Computed values

monoclinic ZrO2 in P21/c, Ca on Zr's site next to F on O's site, charge 0, spin 1/2, on the O site with 3 Zr at a mean 2.09 Å, about C1 symmetry, nucleus: Zr with 7 O at 2.05 to 2.30 Å, 4.03 Å from the atom with the most spin by DD-PBE0 on HSE06 geometries (remark: this charge is never the stable one; the isotropic part lacks core polarization) → ⁹¹Zr anisotropic hyperfine coupling constant b (A∥ = a + 2b) -3.99 MHz
hafnium zirconium oxide (HfZrO₄) in No. 7, hafnium-site tantalum paired with zirconium-site yttrium, polar orthorhombic phase, Hf and Zr in alternate (001) planes, charge -1, spin 1/2, about C1 symmetry, nucleus: Zr with 7 O at 2.05 to 2.25 Å, 3.46 Å from the atom with the most spin by HSE06 (remark: hardly checked against measurements for such a metal; the isotropic part lacks core polarization) → ⁹¹Zr anisotropic hyperfine coupling constant b (A∥ = a + 2b) -0.40 MHz
monoclinic HfO₂, oxygen-site carbon paired with hafnium-site zirconium, charge +1, spin 1/2, on the O site with 3 Hf at a mean 2.08 Å, about C1 symmetry, nucleus: Zr with 6 O at 2.08 to 2.22 Å and 1 C at 2.14 Å, part of the defect, 2.14 Å from the atom with the most spin by r2SCAN on HSE06 geometries (remark: the isotropic part lacks core polarization; in a test radical the isotropic part was over 25% off the all-electron value) → ⁹¹Zr anisotropic hyperfine coupling constant b (A∥ = a + 2b) -2.17 MHz
ZrSiO4 in I41/amd, Al on Si's site, charge 0, spin 1/2, about Cs symmetry, nucleus: Zr with 8 O at 2.10 to 2.36 Å, 2.36 Å from the atom with the most spin by DD-PBE0 on HSE06 geometries (remark: a lower, rearranged state exists; the isotropic part lacks core polarization) → ⁹¹Zr anisotropic hyperfine coupling constant b (A∥ = a + 2b) 0.34 MHz
hexagonal La2O3 in P-3m1, Zr on La's site next to interstitial O, charge +2, spin 1/2, about C1 symmetry, nucleus: Zr with 6 O at 2.05 to 2.33 Å, part of the defect, 2.33 Å from the atom with the most spin by HSE06 (remark: the isotropic part lacks core polarization) → ⁹¹Zr anisotropic hyperfine coupling constant b (A∥ = a + 2b) 0.24 MHz
α-Al₂O₃ in No. 167, aluminum-site calcium paired with aluminum-site zirconium, charge -1, spin 1/2, about C3 symmetry, nucleus: Zr with 6 O at 2.07 to 2.14 Å, part of the defect and with the most spin by r2SCAN on HSE06 geometries (remark: hardly checked against measurements for such a metal; the orbital term is left out, and may be large; the isotropic part lacks core polarization; in a test radical the isotropic part was over 25% off the all-electron value) → ⁹¹Zr anisotropic hyperfine coupling constant b (A∥ = a + 2b) -18.4 MHz